Computed values

According to DFT (LDA), Sn substituting for In (site 8 of 8) in Mg2In4Ga (P1) (1 in 16) (remark: doubtful: it includes the strain energy of another functional's geometry) has a substitution energy of -0.01 eV.

According to SevenNet-0 (machine-learned potential), Ga substituting for Al in Rh3CuAl2 (P4/mmm) (1 in 8) has a substitution energy of 0.75 eV.

According to SCAN+rVV10, gallium on the silicon site (4-fold site) in Co3Si7 (Im-3m, no. 229) (1-in-28 replacement) (remark: doubtful: it includes the strain energy of another functional's geometry) has a substitution energy of -0.11 eV.

At the DFT-HSE06 level, germanium on the aluminum site (site 2 of 3) in Al5Mo (P6322, no. 182) (1-in-30 replacement) (remark: doubtful: it includes the strain energy of another functional's geometry) shows a substitution energy of 0.56 eV.

At the BEEF-vdW level, antimony on the tantalum site in tantalum disulfide (TaS2) (R-3m, no. 166) (1-in-8 replacement) shows a substitution energy of 3.34 eV.

According to DFT-HSE06, rhodium on the platinum site (4-fold site) in CoGe4La2Pt3 (C222, no. 21) (1-in-9 replacement) (remark: doubtful: it includes the strain energy of another functional's geometry) has a substitution energy of 0.39 eV.

According to WC, hydrogen on the oxygen site (next to 1 Cu) in distrontium cuprate (Sr2CuO3) (Immm, no. 71) (1-in-15 replacement) (remark: doubtful: it includes the strain energy of another functional's geometry) has a substitution energy of 3.36 eV.

At the DFT-HSE06 level, germanium on the copper site in delafossite copper aluminum oxide (R-3m, no. 166) (1-in-7 replacement) (remark: doubtful: it includes the strain energy of another functional's geometry) shows a substitution energy of 1.90 eV.

According to DFT-PBEsol, Rb substituting for Ba in Ba2HoNbO6 (Fm-3m) (1 in 8) has a substitution energy of 3.09 eV.

According to DFT-HSE06, Cl substituting for F in a sheet of AcFBrI (1 in 9) (remark: doubtful: it includes the strain energy of another functional's geometry) has a substitution energy of 3.24 eV.

At the DFT-PBEsol level, titanium on the tantalum site in RhSiTa (Pnma, no. 62) (1-in-8 replacement) shows a substitution energy of -0.44 eV.

According to DFT-PBEsol, tellurium on the sulfur site (site 1 of 2) in scandium(III) sulfide (Sc2S3) (Fddd, no. 70) (1-in-24 replacement) has a substitution energy of 1.57 eV.